Computed values

- Y₃Ir₂Zn (P4/mmm), using the Y₃Ir₂Au cell parameters: DFT-PBEsol phonon-limited in-plane resistivity ρab at room temperature 16.59 μΩ cm, c-axis resistivity due to electron-phonon scattering at room temperature 31.19 μΩ cm, conduction-electron mean free path at room temperature 9.933 nm
- ordered Hf₀.₅Zr₀.₅Ag (P4mm): DFT-r2SCAN phonon-limited in-plane resistivity ρab at room temperature 15.58 μΩ cm, c-axis resistivity due to electron-phonon scattering at room temperature 20.07 μΩ cm, λe-ph 0.272, conduction-electron mean free path at room temperature 8.439 nm
- Mg₃Ca (P6₃/mmc): DFT-r2SCAN phonon-limited in-plane resistivity ρab at room temperature 12.20 μΩ cm, c-axis resistivity due to electron-phonon scattering at room temperature 14.97 μΩ cm, λe-ph 0.301, conduction-electron mean free path at room temperature 11.34 nm
- ZrNbCB (P4/mmm): DFT-r2SCAN phonon-limited in-plane resistivity ρab at room temperature 32.64 μΩ cm, c-axis resistivity due to electron-phonon scattering at room temperature 29.83 μΩ cm, λe-ph 0.397, conduction-electron mean free path at room temperature 11.62 nm
- TaTiW₆ (P4/mmm): DFT-r2SCAN phonon-limited in-plane resistivity ρab at room temperature 5.594 μΩ cm, c-axis resistivity due to electron-phonon scattering at room temperature 5.499 μΩ cm, λe-ph 0.223, conduction-electron mean free path at room temperature 16.95 nm
- CaRh₂Ge₂ (I4/mmm): DFT-r2SCAN phonon-limited in-plane resistivity ρab at room temperature 16.99 μΩ cm, c-axis resistivity due to electron-phonon scattering at room temperature 8.953 μΩ cm, λe-ph 0.212, conduction-electron mean free path at room temperature 14.53 nm
- Ti₃MoSi₂ (P4/mmm): DFT-PBEsol (remark: doubtful: differences from other cells or methods may come from unequal k-meshes, smearings or other settings) phonon-limited in-plane resistivity ρab at room temperature 79.15 μΩ cm, c-axis resistivity due to electron-phonon scattering at room temperature 58.29 μΩ cm, λe-ph 0.556, conduction-electron mean free path at room temperature 2.731 nm
- Zr2Pd3Ag (P4mm): DFT-r2SCAN phonon-limited in-plane resistivity ρab at room temperature 8.382 μΩ cm, c-axis resistivity due to electron-phonon scattering at room temperature 12.51 μΩ cm, λe-ph 0.139, conduction-electron mean free path at room temperature 20.96 nm
- Zr₂SbS (R3m), using the Ti₂SbS cell parameters: DFT-r2SCAN phonon-limited in-plane resistivity ρab at room temperature 18.53 μΩ cm, c-axis resistivity due to electron-phonon scattering at room temperature 17.13 μΩ cm, λe-ph 0.477, conduction-electron mean free path at room temperature 6.872 nm
- Hf₂WAl₃ (R3̄m): DFT-r2SCAN phonon-limited in-plane resistivity ρab at room temperature 43.22 μΩ cm, c-axis resistivity due to electron-phonon scattering at room temperature 19.19 μΩ cm, λe-ph 0.416, conduction-electron mean free path at room temperature 5.002 nm
- Ta2Pt (I4/mcm): DFT-r2SCAN phonon-limited in-plane resistivity ρab at room temperature 41.14 μΩ cm, c-axis resistivity due to electron-phonon scattering at room temperature 33.10 μΩ cm, λe-ph 0.422, conduction-electron mean free path at room temperature 4.271 nm
- Ti₃Cu₂Al (P4/mmm): DFT-r2SCAN phonon-limited in-plane resistivity ρab at room temperature 29.20 μΩ cm, c-axis resistivity due to electron-phonon scattering at room temperature 47.06 μΩ cm, λe-ph 0.502, conduction-electron mean free path at room temperature 3.803 nm
- ordered Ba₀.₅Ca₀.₅AuAg (P3̄m1): DFT-r2SCAN phonon-limited in-plane resistivity ρab at room temperature 12.34 μΩ cm, c-axis resistivity due to electron-phonon scattering at room temperature 44.06 μΩ cm, λe-ph 0.253, conduction-electron mean free path at room temperature 13.78 nm
- TaZrN2 (P-62m): DFT-r2SCAN phonon-limited in-plane resistivity ρab at room temperature 25.73 μΩ cm, c-axis resistivity due to electron-phonon scattering at room temperature 52.50 μΩ cm, λe-ph 0.529, conduction-electron mean free path at room temperature 3.868 nm
- D019 WIr3 (P63/mmc): DFT-r2SCAN phonon-limited in-plane resistivity ρab at room temperature 19.63 μΩ cm, c-axis resistivity due to electron-phonon scattering at room temperature 15.65 μΩ cm, λe-ph 0.404, conduction-electron mean free path at room temperature 6.694 nm
- YZrPSe (R3m): DFT-r2SCAN (remark: doubtful) phonon-limited in-plane resistivity ρab at room temperature 47.76 μΩ cm, c-axis resistivity due to electron-phonon scattering at room temperature 154.7 μΩ cm, λe-ph 0.278, conduction-electron mean free path at room temperature 7.836 nm
- La₂Zn₂I (P6̄m2): DFT-r2SCAN phonon-limited in-plane resistivity ρab at room temperature 167.3 μΩ cm, c-axis resistivity due to electron-phonon scattering at room temperature 118.3 μΩ cm, λe-ph 1.069, conduction-electron mean free path at room temperature 1.598 nm
- TiTaCu (P4/nmm), using the TiWCu cell parameters: DFT-r2SCAN phonon-limited in-plane resistivity ρab at room temperature 17.25 μΩ cm, c-axis resistivity due to electron-phonon scattering at room temperature 53.78 μΩ cm, λe-ph 0.621, conduction-electron mean free path at room temperature 3.612 nm
- CuTiSn (P63mc): DFT-r2SCAN phonon-limited in-plane resistivity ρab at room temperature 110.7 μΩ cm, c-axis resistivity due to electron-phonon scattering at room temperature 20.79 μΩ cm, λe-ph 0.251, conduction-electron mean free path at room temperature 5.776 nm
- Zr₂CO (R3̄m), ε_[0001] = +1%, uniaxial: DFT-PBEsol phonon-limited in-plane resistivity ρab at room temperature 11.83 μΩ cm, c-axis resistivity due to electron-phonon scattering at room temperature 33.01 μΩ cm, λe-ph 0.448, conduction-electron mean free path at room temperature 8.014 nm
- Hf₄AsC₂S (P6̄m2), using the Hf₄AuC₂S cell parameters: DFT-r2SCAN phonon-limited in-plane resistivity ρab at room temperature 24.48 μΩ cm, c-axis resistivity due to electron-phonon scattering at room temperature 51.45 μΩ cm, λe-ph 0.358, conduction-electron mean free path at room temperature 8.295 nm
- Sc₃HfAl₈ (P3m1): DFT-r2SCAN phonon-limited in-plane resistivity ρab at room temperature 20.83 μΩ cm, c-axis resistivity due to electron-phonon scattering at room temperature 33.19 μΩ cm, λe-ph 0.219, conduction-electron mean free path at room temperature 9.082 nm
- Mg4ScAg (P4/mmm): DFT-PBEsol (remark: doubtful) phonon-limited in-plane resistivity ρab at room temperature 13.54 μΩ cm, c-axis resistivity due to electron-phonon scattering at room temperature 24.88 μΩ cm, λe-ph 0.291, conduction-electron mean free path at room temperature 8.342 nm
- YMgRh₂Ge₂ (P3̄m1): DFT-r2SCAN phonon-limited in-plane resistivity ρab at room temperature 17.14 μΩ cm, c-axis resistivity due to electron-phonon scattering at room temperature 26.86 μΩ cm, λe-ph 0.390, conduction-electron mean free path at room temperature 6.986 nm
- HfIrCu₂ (P4/mmm), using the HfIrRh₂ cell parameters: DFT-PBEsol phonon-limited in-plane resistivity ρab at room temperature 22.39 μΩ cm, c-axis resistivity due to electron-phonon scattering at room temperature 57.17 μΩ cm, λe-ph 0.467, conduction-electron mean free path at room temperature 4.338 nm
- Ta₃Nb₂CN₄ (P3m1): DFT-r2SCAN phonon-limited in-plane resistivity ρab at room temperature 17.70 μΩ cm, λe-ph 0.246, conduction-electron mean free path at room temperature 8.237 nm
- Ti3In (P4/mmm): DFT-r2SCAN phonon-limited in-plane resistivity ρab at room temperature 31.59 μΩ cm, c-axis resistivity due to electron-phonon scattering at room temperature 51.39 μΩ cm, λe-ph 0.466, conduction-electron mean free path at room temperature 4.377 nm
- NiAu3 (P4/mmm): DFT-r2SCAN phonon-limited in-plane resistivity ρab at room temperature 3.522 μΩ cm, c-axis resistivity due to electron-phonon scattering at room temperature 3.261 μΩ cm, λe-ph 0.108, conduction-electron mean free path at room temperature 30.97 nm
- BaLaAg₂Zn₂ (P3̄m1): DFT-r2SCAN phonon-limited in-plane resistivity ρab at room temperature 25.66 μΩ cm, c-axis resistivity due to electron-phonon scattering at room temperature 102.4 μΩ cm, λe-ph 0.500, conduction-electron mean free path at room temperature 5.308 nm
- CaZnAgSi₂ (I4̄m2): DFT-r2SCAN phonon-limited in-plane resistivity ρab at room temperature 9.649 μΩ cm, c-axis resistivity due to electron-phonon scattering at room temperature 10.38 μΩ cm, λe-ph 0.216, conduction-electron mean free path at room temperature 21.29 nm
- Hf₂Ga (I4/mcm): DFT-PBEsol phonon-limited in-plane resistivity ρab at room temperature 46.77 μΩ cm, c-axis resistivity due to electron-phonon scattering at room temperature 21.38 μΩ cm, λe-ph 0.496, conduction-electron mean free path at room temperature 3.676 nm
- Nb₂V₂CN₃ (P3m1): DFT-r2SCAN phonon-limited in-plane resistivity ρab at room temperature 46.37 μΩ cm, c-axis resistivity due to electron-phonon scattering at room temperature 639.1 μΩ cm, λe-ph 0.723, conduction-electron mean free path at room temperature 2.333 nm